According to ωB97M-V//r2SCAN+rVV10, the etch step CH3Cl(g) → CH3 (on 1 O) + Cl (on 1 Al), with the surface's O-Al and O-Al formed (CH3Cl breaking its C-Cl bond) on clean α-Al2O3(0001) surface (simulation cell with a 1.37 nm² cross-section parallel to the surface) (remark: not checked against measurements) has an activation barrier (from the adsorbed state) of 1.32 eV, a transition-state energy (relative to the separated reactants) of 0.39 eV and a reverse barrier of 2.25 eV.
According to rev-vdW-DF2, adsorbed CH2 on Ru(0001) with preadsorbed CH3 at 5.9 per nm² (1.02 nm² of surface per periodic cell) has a net Bader charge on the adsorbate of -0.47 e, a work function change on adsorption of 0.04 eV and a highest harmonic wavenumber of the adsorbate of 2902 cm-1.
At the DFT (r2SCAN) level, Rh [Fm-3m, cubic] ([111] tensile test at a constant confining pressure of 4 GPa, other stresses relaxed, stress and strain measured from the hydrostatically compressed state) (remark: run without spin, though a magnetic state lies lower at the highest stress; past the first instability in r2SCAN) shows a strain enthalpy (at 10% tensile strain) of 164.3 meV/atom, a strain enthalpy (at 12.5% tensile strain) of 238.6 meV/atom, a strain enthalpy (at 15% tensile strain) of 318.8 meV/atom, a strain enthalpy (at 17.5% tensile strain) of 402.6 meV/atom, a strain enthalpy (at 20% tensile strain) of 488.4 meV/atom and a strain enthalpy (at 22.5% tensile strain) of 574.6 meV/atom.
At the rev-vdW-DF2 level, the surface step SiH3N(CH3)2(ads) → N(CH3)2(ads) + SiH3(ads) on Co/Si-terminated CoSi(100) with a preadsorbed Cl coverage of 8.5 nm⁻² (1.17 nm² of surface per periodic cell) (remark: this method missed its lab check on clean surfaces' barriers; the surface itself rearranges; the layer rearranges into a higher form than its reference, and a lower one may exist; a lower path, on which other bonds change too, may exist; only an estimate, as no saddle converged) shows an activation barrier from the adsorbed reactant of 3.51 eV and an energy of the transition state relative to the gas-phase reactant of 3.10 eV.
According to PBEsol on rescaled r2SCAN geometries, the Ta-F pair (Ta on Cu's site and F on Cu's site) in Cu [Fm-3m] (108-site supercell, 4.44 Å apart, on lattice sites 4.37 Å apart, sharing 1 host neighbour) (remark: the same calculation in r2SCAN missed its lab check on indium's pairs in Cu and Ag; the interaction reaches far, so further shells and periodic images may matter) has a binding energy (positive if they attract) of 0.072 eV.
According to RPBE//rev-vdW-DF2, the reaction Si3H8* → SiH3SiH2* + SiH3* on Si-terminated CoSi2(111) precovered with 3.4 acac per nm² (1.49 nm² cell, acac: acetylacetonate) (remark: the layer has a lower arrangement that the search missed; the barrier may be too low, as DFT didn't follow the whole path) has an energy of the transition state relative to the gas-phase reactant of 2.39 eV.
At the PBEsol on HSE06 geometries level, Hf on Al's site next to Ti on Al's site in wurtzite AlN [P63mc] (charge +1, spin 1/2, about Cs symmetry, nucleus: N with 2 Al at 1.88 Å, 1 Hf at 2.01 Å and 1 Ti at 2.08 Å, 2.08 Å from the atom with the most spin) shows an isotropic ¹⁴N hyperfine coupling a of -3.61 MHz, an axial ¹⁴N hyperfine coupling b (A∥ = a + 2b) of 1.67 MHz, a quadrupole coupling eQVzz/h of ¹⁴N of -1.12 MHz and a net spin on the atom (in its Voronoi cell) of 0.051 electrons.
At the DFT (r2SCAN) level, an additional He atom in a-Ti35Si22N43 (in one cell, at the most stable site, with nearby atoms N 2.47, Ti 2.49, N 2.58, N 2.60, N 2.66, Si 2.69, Si 2.75, N 2.76, N 2.76, Si 2.78, Ti 2.90, Ti 2.97, Ti 3.10, Ti 3.14 Å away, without zero-point energy) (remark: not checked against measurements; a learned potential made the glass) shows a solution energy at the most stable site (per atom, from He gas) of 0.53 eV.